Formula; Case; Functional; Remark; ¹⁷O quadrupole coupling C_Q (eQV_zz/h) [MHz]; Electric field gradient asymmetry parameter
amorphous In-Ga-Zn oxide (In:Ga:Zn = 3:2:1); "O atom (neighbours Ga at 1.86 Å (which has 5 O), Zn at 2.05 Å (4 O), In at 2.14 Å (5 O), In at 2.30 Å (6 O); 2.92 Å from the defect) at an O vacancy holding two H (charge 0; as two H on metals; the missing O was bonded to 2 In and 2 Ga; nearest metals Ga at 1.6 Å, Ga at 1.9 Å, In at 2.9 Å, In at 3.4 Å and In at 3.5 Å)"; r²SCAN; "such values missed their lab check; a learned potential made the glass; includes a lasting rearrangement of the glass; the sign means little, as η is near 1"; -1.75; 0.94